Calculated properties

Crystal  Symmetry  Theory  Volume per atom [Å³/atom]
Ga8O11F2  C2/m, monoclinic  r²SCAN+rVV10  10.5
MnRhTe4  P2/c, monoclinic  DFT-r2SCAN  25.6
LaMnTi2O6  Pmc21, orthorhombic  DFT-r2SCAN  11.8
LiP3  Pmn21  r²SCAN+rVV10  19.3